- wurtzite ZnO (P6_3mc), silicon-vacancy pair (Si_{Zn}–V_{Zn}), charge +1, spin 1/2, about C1 symmetry, nucleus: Zn with 4 O at 1.93 to 2.01 Å, 2.01 Å from the atom with the most spin: hybrid DFT (HSE06) eQV_zz/h (⁶⁷Zn) 17.1 MHz, asymmetry of the EFG tensor 0.13, Voronoi spin population of the atom 0.007 electrons, PAW-sphere s spin population of the atom -0.004 electrons, atomic p spin population ρ_p (PAW sphere) -0.006 electrons, d-orbital spin population in the atom's PAW sphere 0.018 electrons